{"formula": "Al(001) on Al2O3(11−20) (corundum structure)", "xc": "r2SCAN+rVV10 with HSE06 band edges", "φBn [eV]": 2.58, "experiment": "Al on Al2O3: Schottky barrier for electrons 2 eV (passive or anodic film on its parent metal, in electrolyte, internal photoemission)"}
{"formula": "I4/mmm WSi2(101) on Pm-3m LuPd(111)", "xc": "r2SCAN+rVV10", "ideal work of separation [J/m²]": 2.99, "minimum interfacial distance [angstrom]": 2.45, "contact potential difference Φ(WSi2) − Φ(LuPd) [eV]": 1.27}
{"formula": "cesium chloride (100) (Pm-3m) on Ba3TiS5(001) (I4/mcm)", "xc": "r2SCAN+rVV10", "ideal work of separation [J/m²]": 0.829, "minimum interfacial distance [angstrom]": 3.12, "interface dipole [eV]": -1.65}
{"formula": "LaSi on AlSb(110)", "xc": "r²SCAN", "interfacial energy [J/m²]": -0.130}